Crystal & Case & Theory & Remark & log₁₀ of the reaction probability per gas-surface collision at 300 °C, without blocking by the layer \\
\hline
reaction IrCp(CO)2* → Ir(cyclo[CCHCHCHCH])(CO)2* + H* on Ir(111) precovered with 3.7 NH per nm² & supercell area of 1.61 nm² & harmonic transition-state theory on r2SCAN+rVV10//rev-vdW-DF2 & the same calculation in rev-vdW-DF2 missed its lab check on clean surfaces' barriers; the layer has a lower arrangement that the search missed; the layer rearranges into a higher form than its reference, and a lower one may exist; the search may have missed a lower arrangement of the layer; may be too fast, as any rise to the separated fragments isn't counted & 0.0 \\
surface reaction HCOOH_ads → COOH_ads + H_ads on Rh(211) with 2.8 × 10¹⁴ cm⁻² of preadsorbed CH2CHCH2 & supercell area of 1.07 nm² & harmonic transition-state theory on rev-vdW-DF2 & this method missed its lab check on clean surfaces' barriers; the layer rearranges into a higher form than its reference, and a lower one may exist; any barrier to entering the layer is left out & -0.9 \\